First-principles data

With RPBE, we obtain for the (110) facet of TaScGe4 (F222) (film 8.9 angstroms in thickness) a theoretical energy band gap of 0.00 eV. Calculations on a neutral C vacancy (site 3 of 3) in Ti8C5 (R-3m) (26-atom cell, C-rich) with PBE (remark: doubtful: it includes the strain energy of another functional's geometry) yield an energy of formation of 2.03 eV. With PBEsol, we obtain for the (0001) facet of hexagonal close-packed Ni (film 18.1 angstroms in thickness) a surface formation energy of 2.21 J/m2. In experiments on Ni (Fm-3m), the mean surface energy is 2.28 J/m². Calculations on the (11-20) facet of In3PAs2 (P3m1) (film 4.2 angstroms in thickness) with PBE+D3(BJ) yield an electron affinity χ of 3.39 eV. Calculations on the (100) surface of HfZrNbN3 (P21/m) (11.2 Å film) with PBE yield a mean nearest-neighbour distance of 2.147 Å, a slab thickness d between the centres of the outermost atoms of 9.816 Å and a closest atom–atom distance of 2.031 Å. With PBEsol, we obtain for the (11-20) facet of GeSi2 (P3m1) (slab thickness 3.9 Å, H-passivated) an electron affinity χ of 2.89 eV. With PBE, we obtain for Si_{Ge}^{0} in NiPt3GeSi3 (Pm) (pure-element reservoirs, 32-atom supercell) an energy of formation of -0.48 eV. Calculations on the (001) surface of Ni2GeSi (P21/m) (11.5 Å film) with PBE yield a vacuum work function of 4.44 eV. With PBEsol, we obtain for the (11-20) facet of Al3In2As4Sb (R3m) (film 4.2 angstroms in thickness) a surface formation energy of 0.52 J/m2. Calculations on the (010) facet of InScN2 (C2/m) (film 8.2 angstroms in thickness) with vdW-DF2 yield a vacuum work function of 4.38 eV. With HSE06@PBE, we obtain for the (110) facet of zinc-blende SiGe (slab thickness 13.8 Å, H-passivated) a theoretical lowest direct bandgap of 1.507 eV. With PET-OMat-S (machine-learned potential), we obtain for the (100) facet of Si3GeSn2 (Imm2) (slab thickness 8.2 Å, H-passivated) a surface energy γ relative to the bulk crystal and gas-phase H2 of 0.087 J/m2.